First-principles data

| formula | symmetry | system | method | result |
|---|---|---|---|---|
| BaCu2O4 | Cmmm | temperature: 900, bands: hse06, carriers: electrons, doping: 19 | AMSET without the carriers' screening of phonons (r2SCAN's bands fitted to HSE06's, with spin-orbit coupling) | μe (AMSET, 900 K) 2 cm² V⁻¹ s⁻¹; AMSET-calculated n-type mobility at 900 K along the axis with the second-highest mobility 2 cm² V⁻¹ s⁻¹; fraction of electron scattering due to polar phonons in the pure crystal at 900 K 99 %; 1/τ_POP (electrons, pure crystal, 900 K) 753.0 per ps; electron mobility at n = 10¹⁹ cm⁻³ and 900 K (AMSET) 2 cm² V⁻¹ s⁻¹; electron conductivity σn at 900 K (10¹⁹ electrons/cm³, AMSET) 3 S/cm |
| CuScTe2 | P3m1 | temperature: 900, bands: hse06, carriers: electrons, doping: 19 | AMSET without the carriers' screening of phonons (r2SCAN's bands fitted to HSE06's, with spin-orbit coupling) | μe (AMSET, 900 K) 11 cm² V⁻¹ s⁻¹; AMSET-calculated n-type mobility at 900 K along the axis with the second-highest mobility 15 cm² V⁻¹ s⁻¹; fraction of electron scattering due to polar phonons in the pure crystal at 900 K 91 %; 1/τ_POP (electrons, pure crystal, 900 K) 172.2 per ps; electron mobility at n = 10¹⁹ cm⁻³ and 900 K (AMSET) 11 cm² V⁻¹ s⁻¹; electron conductivity σn at 900 K (10¹⁹ electrons/cm³, AMSET) 19 S/cm |
| LaMo3O6 | P-1 | temperature: 900, bands: hse06, carriers: electrons, doping: 19 | AMSET without the carriers' screening of phonons (r2SCAN's bands fitted to HSE06's, with spin-orbit coupling) | μe (AMSET, 900 K) 2 cm² V⁻¹ s⁻¹; AMSET-calculated n-type mobility at 900 K along the axis with the second-highest mobility 1 cm² V⁻¹ s⁻¹; fraction of electron scattering due to polar phonons in the pure crystal at 900 K 98 %; 1/τ_POP (electrons, pure crystal, 900 K) 469.9 per ps; electron mobility at n = 10¹⁹ cm⁻³ and 900 K (AMSET) 2 cm² V⁻¹ s⁻¹; electron conductivity σn at 900 K (10¹⁹ electrons/cm³, AMSET) 3 S/cm |
| Mg2CdO3 | P-3m1 | - | AMSET without the carriers' screening of phonons (r2SCAN's bands fitted to HSE06's, with spin-orbit coupling) | μe (AMSET, 900 K) 12 cm² V⁻¹ s⁻¹; maximum n-type power factor at 900 K (AMSET) 2.1 μW/(cm K²); S (AMSET, ne = 10¹⁹ cm⁻³, T = 900 K) -274 uV/K; zT_max (n-type, 900 K, assumed κ_lat) 0.16; AMSET-calculated n-type mobility at 900 K along the axis with the second-highest mobility 12 cm² V⁻¹ s⁻¹; 1/τ_POP (electrons, pure crystal, 900 K) 375.8 per ps |
| AuInSiTe4 | C2 | - | AMSET without the carriers' screening of phonons (r2SCAN's bands fitted to HSE06's, with spin-orbit coupling) | μe (AMSET, 900 K) 36 cm² V⁻¹ s⁻¹; maximum n-type power factor at 900 K (AMSET) 8.7 μW/(cm K²); S (AMSET, ne = 10¹⁹ cm⁻³, T = 900 K) -322 uV/K; zT_max (n-type, 900 K, assumed κ_lat) 0.57; AMSET-calculated n-type mobility at 900 K along the axis with the second-highest mobility 36 cm² V⁻¹ s⁻¹; 1/τ_POP (electrons, pure crystal, 900 K) 110.3 per ps |
| ScSiTe3 | R-3 | temperature: 900, bands: hse06, carriers: electrons, doping: 19 | AMSET without the carriers' screening of phonons (r2SCAN's bands fitted to HSE06's, with spin-orbit coupling) | μe (AMSET, 900 K) 15 cm² V⁻¹ s⁻¹; AMSET-calculated n-type mobility at 900 K along the axis with the second-highest mobility 23 cm² V⁻¹ s⁻¹; fraction of electron scattering due to polar phonons in the pure crystal at 900 K 96 %; 1/τ_POP (electrons, pure crystal, 900 K) 137.0 per ps; electron mobility at n = 10¹⁹ cm⁻³ and 900 K (AMSET) 13 cm² V⁻¹ s⁻¹; electron conductivity σn at 900 K (10¹⁹ electrons/cm³, AMSET) 21 S/cm |
| BaMg4SnSb2 | R-3m | temperature: 900, bands: hse06, carriers: electrons, doping: 19 | AMSET without the carriers' screening of phonons (r2SCAN's bands fitted to HSE06's, with spin-orbit coupling) | μe (AMSET, 900 K) 42 cm² V⁻¹ s⁻¹; AMSET-calculated n-type mobility at 900 K along the axis with the second-highest mobility 53 cm² V⁻¹ s⁻¹; fraction of electron scattering due to polar phonons in the pure crystal at 900 K 93 %; 1/τ_POP (electrons, pure crystal, 900 K) 130.0 per ps; electron mobility at n = 10¹⁹ cm⁻³ and 900 K (AMSET) 40 cm² V⁻¹ s⁻¹; electron conductivity σn at 900 K (10¹⁹ electrons/cm³, AMSET) 67 S/cm |
| Ba2ThTe4 | Pbam | temperature: 900, bands: hse06, carriers: electrons, doping: 19 | AMSET without the carriers' screening of phonons (r2SCAN's bands fitted to HSE06's, with spin-orbit coupling) | μe (AMSET, 900 K) 5 cm² V⁻¹ s⁻¹; AMSET-calculated n-type mobility at 900 K along the axis with the second-highest mobility 3 cm² V⁻¹ s⁻¹; fraction of electron scattering due to polar phonons in the pure crystal at 900 K 96 %; 1/τ_POP (electrons, pure crystal, 900 K) 529.5 per ps; electron mobility at n = 10¹⁹ cm⁻³ and 900 K (AMSET) 4 cm² V⁻¹ s⁻¹; electron conductivity σn at 900 K (10¹⁹ electrons/cm³, AMSET) 7 S/cm |
| CdP | Pbca | temperature: 900, bands: hse06, carriers: electrons, doping: 19 | AMSET without the carriers' screening of phonons (r2SCAN's bands fitted to HSE06's, with spin-orbit coupling) | μe (AMSET, 900 K) 31 cm² V⁻¹ s⁻¹; AMSET-calculated n-type mobility at 900 K along the axis with the second-highest mobility 32 cm² V⁻¹ s⁻¹; fraction of electron scattering due to polar phonons in the pure crystal at 900 K 90 %; 1/τ_POP (electrons, pure crystal, 900 K) 135.1 per ps; electron mobility at n = 10¹⁹ cm⁻³ and 900 K (AMSET) 29 cm² V⁻¹ s⁻¹; electron conductivity σn at 900 K (10¹⁹ electrons/cm³, AMSET) 46 S/cm |
| LiMoO2 | F-43m | - | AMSET without the carriers' screening of phonons (r2SCAN's bands fitted to HSE06's, with spin-orbit coupling) | μe (AMSET, 900 K) 1 cm² V⁻¹ s⁻¹; maximum n-type power factor at 900 K (AMSET) 6.4 μW/(cm K²); S (AMSET, ne = 10¹⁹ cm⁻³, T = 900 K) -667 uV/K; zT_max (n-type, 900 K, assumed κ_lat) 0.54; AMSET-calculated n-type mobility at 900 K along the axis with the second-highest mobility 1 cm² V⁻¹ s⁻¹; 1/τ_POP (electrons, pure crystal, 900 K) 296.3 per ps |
| BaLa2ZnTe5 | I4/mcm | temperature: 900, bands: hse06, carriers: electrons, doping: 19 | AMSET without the carriers' screening of phonons (r2SCAN's bands fitted to HSE06's, with spin-orbit coupling) | μe (AMSET, 900 K) 8 cm² V⁻¹ s⁻¹; AMSET-calculated n-type mobility at 900 K along the axis with the second-highest mobility 10 cm² V⁻¹ s⁻¹; fraction of electron scattering due to polar phonons in the pure crystal at 900 K 98 %; 1/τ_POP (electrons, pure crystal, 900 K) 418.2 per ps; electron mobility at n = 10¹⁹ cm⁻³ and 900 K (AMSET) 7 cm² V⁻¹ s⁻¹; electron conductivity σn at 900 K (10¹⁹ electrons/cm³, AMSET) 12 S/cm |
| TlCuHfS3 | Pnma | - | AMSET without the carriers' screening of phonons (r2SCAN's bands fitted to HSE06's, with spin-orbit coupling) | μe (AMSET, 900 K) 3 cm² V⁻¹ s⁻¹; maximum n-type power factor at 900 K (AMSET) 8.3 μW/(cm K²); S (AMSET, ne = 10¹⁹ cm⁻³, T = 900 K) -505 uV/K; zT_max (n-type, 900 K, assumed κ_lat) 0.53; AMSET-calculated n-type mobility at 900 K along the axis with the second-highest mobility 1 cm² V⁻¹ s⁻¹; 1/τ_POP (electrons, pure crystal, 900 K) 526.5 per ps |
| Hf4Zr6Rh9AuPb2Bi8 | P-4 | temperature: 900, bands: hse06, carriers: electrons, doping: 19 | AMSET without the carriers' screening of phonons (r2SCAN's bands fitted to HSE06's, with spin-orbit coupling) | μe (AMSET, 900 K) 10 cm² V⁻¹ s⁻¹; AMSET-calculated n-type mobility at 900 K along the axis with the second-highest mobility 10 cm² V⁻¹ s⁻¹; fraction of electron scattering due to polar phonons in the pure crystal at 900 K 94 %; 1/τ_POP (electrons, pure crystal, 900 K) 93.8 per ps; electron mobility at n = 10¹⁹ cm⁻³ and 900 K (AMSET) 9 cm² V⁻¹ s⁻¹; electron conductivity σn at 900 K (10¹⁹ electrons/cm³, AMSET) 15 S/cm |
| PbSn3Se4 | P21/m | - | AMSET without the carriers' screening of phonons (r2SCAN's bands fitted to HSE06's, with spin-orbit coupling) | μe (AMSET, 900 K) 15 cm² V⁻¹ s⁻¹; maximum n-type power factor at 900 K (AMSET) 22.0 μW/(cm K²); S (AMSET, ne = 10¹⁹ cm⁻³, T = 900 K) -445 uV/K; zT_max (n-type, 900 K, assumed κ_lat) 1.01; AMSET-calculated n-type mobility at 900 K along the axis with the second-highest mobility 14 cm² V⁻¹ s⁻¹; 1/τ_POP (electrons, pure crystal, 900 K) 198.6 per ps |
| TlBiS4 | Ibca | temperature: 900, bands: hse06, carriers: electrons, doping: 19 | AMSET without the carriers' screening of phonons (r2SCAN's bands fitted to HSE06's, with spin-orbit coupling) | μe (AMSET, 900 K) 12 cm² V⁻¹ s⁻¹; AMSET-calculated n-type mobility at 900 K along the axis with the second-highest mobility 12 cm² V⁻¹ s⁻¹; fraction of electron scattering due to polar phonons in the pure crystal at 900 K 97 %; 1/τ_POP (electrons, pure crystal, 900 K) 300.0 per ps; electron mobility at n = 10¹⁹ cm⁻³ and 900 K (AMSET) 12 cm² V⁻¹ s⁻¹; electron conductivity σn at 900 K (10¹⁹ electrons/cm³, AMSET) 20 S/cm |
| SnGeSeS | P21/m | - | AMSET without the carriers' screening of phonons (r2SCAN's bands fitted to HSE06's, with spin-orbit coupling) | μe (AMSET, 900 K) 33 cm² V⁻¹ s⁻¹; maximum n-type power factor at 900 K (AMSET) 38.3 μW/(cm K²); S (AMSET, ne = 10¹⁹ cm⁻³, T = 900 K) -437 uV/K; zT_max (n-type, 900 K, assumed κ_lat) 1.44; AMSET-calculated n-type mobility at 900 K along the axis with the second-highest mobility 31 cm² V⁻¹ s⁻¹; 1/τ_POP (electrons, pure crystal, 900 K) 127.7 per ps |